Computed values

| formula | space group | theory | remark | formation energy per atom [eV atom⁻¹] | lab value |
|---|---|---|---|---|---|
| In6P3As2Sb | P3m1 | LDA | - | -0.17 | - |
| Ga4VTa3 | Cm | HSE06 | - | -0.26 | - |
| PtAsS | Pmn21 | r2SCAN+rVV10 | - | -0.46 | - |
| ordered TaGe0.75Sn0.25 | R3m | r2SCAN+SOC | - | 0.23 | - |
| Sr2MgP2 | Cmc21 | vdW-DF3-opt2 | - | -1.11 | - |
| Be3HgS3Te | R3m | r²SCAN | - | -0.80 | - |
| BiScSe3 | P21/m | optB88-vdW | doubtful: it includes the strain energy of another functional's geometry | -1.05 | - |
| potassium ozonide | P21 | MS1 | doubtful: it includes the strain energy of another functional's geometry | -0.60 | KO3 (I4/mcm): formation enthalpy -62.2 kcal/mol (298 K) |
| NiRuLaP2 | I-4m2 | HSE06 | - | -1.08 | - |
| Hf2CAs | R3m | r²SCAN | - | -1.07 | - |
| InGa3As4 | Pmm2 | SevenNet-0 (machine-learned potential) | - | -0.31 | - |
| MoNbHf | Imma | r2SCAN+SOC | - | -0.10 | - |
| NiRu3Sc2 | R-3m | PBEsol | - | -0.40 | - |
| Rh2TiV3 | P4mm | PBEsol | - | -0.34 | - |
| TiIrRhSn | I-4m2 | AM05 | - | -0.69 | - |
| BaSb2As2O11 | R-3m | r2SCAN+D3(BJ) | - | -1.66 | - |